Computed values

Crystal & Case & Functional & Remark & log10 of the forward rate constant in s⁻¹ at 200 °C & log10 of the forward rate constant in s⁻¹ at 300 °C & log10 of the forward rate constant in s⁻¹ at 400 °C \\
\hline
the reaction CH3OH* → CH3O* + H* on Ru(0001) precovered with 5.9 CH3 per nm² & 1.02 nm² cell & harmonic transition-state theory on RPBE//rev-vdW-DF2 & the reactant is unbound in this method, so this means little & 9.3 & 10.0 & 10.5 \\